First-principles data

* Cu2Al3 [P-3m1], (0001) surface, 10.1 Å film: GGA-PBE average distance from each atom to its closest neighbor 2.507 angstrom, vertical distance between the film's topmost and bottommost nuclei 8.561 angstrom, shortest interatomic contact 2.484 angstrom
* cuprite-type Ag2O [Pn-3m], (111) surface, 10.7 Å film: DFT-LDA surface energy γ 0.74 J/m^2
* ordered Cd0.5Mg0.25Zn0.25Se [Pm]: GGA-PBEsol average electron effective mass 0.10 mₑ
* HfNb3C4 [R-3m], Nb-site Mo (Mo_Nb) (site 2 of 2), 1/12 substitution: PET-OMat-S (machine-learned potential) ΔE_sub 1.33 eV
* Zn2Al5 (100) surface [C2/m], 4.7 Å thick: GGA-PBE workfunction 4.09 eV
* GeSSe [P3m1]: PBE+D3(BJ) B0 41 GPa
* HgCdSeTe [Pmm2]: MACE-MPA-0+D3(BJ) (machine-learned potential) volume 32.2 Å3/atom
* ScGeBiTe4 [R3m]: DFT-LDA (remark: without LO-TO splitting) ω_max(Γ) 236 cm⁻¹
* ordered Ba0.5Sr0.5ZrO3 [Amm2]: GGA-PBE (remark: doubtful) orientationally averaged effective hole mass (harmonic average) 1.331 mₑ
* Sr2H3I (11-20) surface [P-3m1], 6.4 Å thick: GGA-PBE surface energy γ 0.40 J/m^2
* NaCdSb [Pnma], Cd-site In (In_Cd), 1/8 substitution: r²SCAN+rVV10 ΔE_sub 0.52 eV
* 3C-SiC [F-43m]: PET-MAD-S 1.6 (machine-learned potential) frequency of the highest optical mode at Γ in the computed cell 806.8 cm⁻¹